Crystal & Space group & Theory & Remark & Energy of mixing from Ba2SiS4 and Ba2SiTe4 in the Ama2 structure [meV/atom] \\
\hline
ordered Ba2SiTe3.5S0.5 & Pm, no. 6 & DFT-LDA & doubtful: it includes the strain energy of another functional's geometry & -20.04 \\